Computed values

DFT (PBEsol) gives a (001) film of Cu2Al (about 8 Å thick ({0001} on the underlying hexagonal axes), with In for the outermost Al) a mean nearest-neighbour distance of 2.555 Å, a distance between the outermost atomic planes of 7.487 Å and a nearest-neighbor distance between a substituted site and the rest of the film of 2.627 Å. DFT (r2SCAN) gives the ZrWO4(1 1 0) surface [I41/amd] (film thickness 5.2 Å) a mean nearest-neighbour distance of 1.991 Å, a geometric slab thickness excluding atomic radii of 3.396 Å and a minimum interatomic distance of 1.971 Å. DFT (PBEsol) gives the MnPt2Al4(0001) surface [R-3m] (film thickness 13.5 Å) a mean nearest-neighbour distance of 2.528 Å, a geometric slab thickness excluding atomic radii of 11.75 Å and a minimum interatomic distance of 2.508 Å. hybrid DFT (HSE06) gives the LuScO3(1 0 0) surface [Pnma] (film thickness 5.6 Å) a mean nearest-neighbour distance of 2.017 Å, a geometric slab thickness excluding atomic radii of 4.506 Å and a minimum interatomic distance of 1.967 Å. DFT (r2SCAN) gives the YNiP2(1 0 0) surface [I-4m2] (film thickness 3.8 Å) a mean nearest-neighbour distance of 2.343 Å, a geometric slab thickness excluding atomic radii of 2.277 Å and a minimum interatomic distance of 2.200 Å. DFT (r2SCAN) predicts that the (100) surface of Mg2Ga2Al3 [C2/m] (9.5 Å film) has a mean nearest-neighbour distance of 2.671 Å, a geometric slab thickness excluding atomic radii of 7.875 Å and a minimum interatomic distance of 2.581 Å. DFT (r2SCAN) predicts that the (110) surface of HfTi4MoN6 [C2/m] (8.6 Å film) has a mean nearest-neighbour distance of 2.025 Å, a geometric slab thickness excluding atomic radii of 7.679 Å and a minimum interatomic distance of 1.922 Å. DFT (r2SCAN) gives the YHf5N6(0 1 0) surface [C2/m] (film thickness 14.5 Å) a mean nearest-neighbour distance of 2.216 Å, a geometric slab thickness excluding atomic radii of 12.83 Å and a minimum interatomic distance of 2.088 Å.